Computed values

Formula & Symmetry & Theory & Remark & E_mix (ref. MgZr₂N and MgHf₂N, both C2/m) [meV/atom] \\
\hline
Mg3HfZr5N3 & Cm & r2SCAN & doubtful & -1.139 \\